Simulation summary

MACE-MPA-0 (machine-learned potential) gives Ni2PdRuGe4 in Pm, monoclinic a volume per atom of 15 Å³ per atom.
PET-OMAD-S (machine-learned potential) predicts that Ti3HfSi2Ge2 in Pm, monoclinic (uniaxial strain ε = -2.4% along [100]) has a volume per atom of 15 Å³ per atom.
GGA-PBE predicts that Co4Dy13Mg7 in R3m, rhombohedral has a volume per atom of 25 Å³ per atom.
GFN1-xTB (tight binding) gives Ge3C in P3m1 (-2.4% uniaxial strain along [11-20]) a volume per atom of 18 Å³ per atom.